Crystal, Space group, System, Theory, min. optical phonon freq. at Γ (imag. as negative) [1/cm]
GaInCu₂O₄, P-3m1, -, PBE, 44.01
GaBiN₂, P3m1, -, SevenNet-0 (machine-learned potential), 56.66
C, -, "sheet, +4.8% uniaxial strain in its plane, at right angles to a shortest lattice vector", PBE, 868.4
Mo₂VSc, P2/m, -1.5% biaxial strain in the (010) plane, PET-MAD-S 1.6 (machine-learned potential), 152.3